Simulation summary

## GaNbO4 (F-43m)
optB88-vdW results
remark: without LO-TO splitting
ω_max(Γ): 994 1/cm

## ScCoH6 (R-3m)
TPSS results
direction-averaged hole mass m_h (harmonic mean): 0.203 m0

## HgPbSe2 (P-4m2)
LDA results
volume per atom: 32.5 Å³/atom

## CaSnSe2 (C2/m)
HSE results
calculated energy band gap: 0.00 eV